Simulation summary

Within r2SCAN with HSE06's shift, melt-quenched amorphous Zr-doped SiO2 (9 cation % Zr) (remark: a learned potential made the glass) is found to have a calculated Tauc gap of 6.05 eV and a real part of the refractive index at 633 nm of 1.514.
Within r2SCAN with HSE06's shift, melt-quenched amorphous silicon phosphorus zirconium boron oxide (P/(Si+P+Zr+B) = 0.3, Zr/(Si+P+Zr+B) = 0.19, B/(Si+P+Zr+B) = 0.16) (remark: a learned potential made the glass) is found to have a calculated Tauc gap of 5.81 eV and a real part of the refractive index at 633 nm of 1.605.
amorphous Ta80Nb13Ti7 oxide was studied in r2SCAN with HSE06's shift (remark: a learned potential made the glass), where its calculated Tauc gap equals 4.45 eV and its real part of the refractive index at 633 nm equals 2.130.
melt-quenched amorphous Te-Sb-As-Ge (21 at.% Sb, 13 at.% As and 5 at.% Ge, balance Te) was studied in r2SCAN with HSE06's shift (remark: a learned potential made the glass; this method failed a lab check: Tauc gap, between like materials), where its calculated Tauc gap equals 0.616 eV.
melt-quenched amorphous Te-Sb-Ge (36 at.% Sb and 14 at.% Ge, balance Te) was studied in r2SCAN with HSE06's shift (remark: a learned potential made the glass; this method failed a lab check: Tauc gap, between like materials), where its calculated Tauc gap equals 0.527 eV.
melt-quenched amorphous tantalum strontium oxide (Sr/(Ta+Sr) = 0.39) was studied in r2SCAN with HSE06's shift (remark: a learned potential made the glass), where its calculated Tauc gap equals 5.05 eV and its real part of the refractive index at 633 nm equals 1.929.
Within r2SCAN with HSE06's shift, melt-quenched amorphous hafnium lanthanum silicon oxide (La/(Hf+La+Si) = 0.25, Si/(Hf+La+Si) = 0.23) (remark: a learned potential made the glass) is found to have a calculated Tauc gap of 5.81 eV and a real part of the refractive index at 633 nm of 1.951.
melt-quenched amorphous S-As-Sb-Ge (23 at.% As, 23 at.% Sb and 14 at.% Ge, balance S) was studied in r2SCAN with HSE06's shift (remark: a learned potential made the glass; this method failed a lab check: Tauc gap, between like materials), where its calculated Tauc gap equals 1.19 eV.
Within r2SCAN with HSE06's shift, amorphous Hf38Al33Ta29 oxide (remark: a learned potential made the glass) is found to have a calculated Tauc gap of 4.99 eV and a real part of the refractive index at 633 nm of 1.999.
Within r2SCAN with HSE06's shift, amorphous Hf79Ta21 oxide (remark: a learned potential made the glass) is found to have a calculated Tauc gap of 5.08 eV and a real part of the refractive index at 633 nm of 2.088.
Within r2SCAN with HSE06's shift, melt-quenched amorphous silicon aluminum strontium oxide (Al/(Si+Al+Sr) = 0.24, Sr/(Si+Al+Sr) = 0.17) (remark: a learned potential made the glass) is found to have a calculated Tauc gap of 6.43 eV and a real part of the refractive index at 633 nm of 1.538.
Within r2SCAN with HSE06's shift, amorphous Ge9Te77Se14 (remark: a learned potential made the glass; this method failed a lab check: Tauc gap, between like materials) is found to have a calculated Tauc gap of 0.619 eV.
Within r2SCAN with HSE06's shift, melt-quenched amorphous Te-Ga-Ge-As (30 at.% Ga, 14 at.% Ge and 6 at.% As, balance Te) (remark: a learned potential made the glass; this method failed a lab check: Tauc gap, between like materials) is found to have a calculated Tauc gap of 0.828 eV.
Within r2SCAN with HSE06's shift, melt-quenched amorphous AlLaYHfON (23.6 at.% Al, 10.9 at.% La, 5.7 at.% Y, 3.5 at.% Hf, 34.3 at.% O and 22 at.% N) (remark: a learned potential made the glass) is found to have a calculated Tauc gap of 3.83 eV and a real part of the refractive index at 633 nm of 2.089.
Within r2SCAN with HSE06's shift, melt-quenched amorphous hafnium silicon tantalum zirconium oxide (Si/(Hf+Si+Ta+Zr) = 0.27, Ta/(Hf+Si+Ta+Zr) = 0.11, Zr/(Hf+Si+Ta+Zr) = 0.1) (remark: a learned potential made the glass) is found to have a calculated Tauc gap of 5.21 eV and a real part of the refractive index at 633 nm of 1.947.
melt-quenched amorphous hafnium yttrium oxide (Y/(Hf+Y) = 0.36) was studied in r2SCAN with HSE06's shift (remark: a learned potential made the glass), where its calculated Tauc gap equals 5.58 eV and its real part of the refractive index at 633 nm equals 2.057.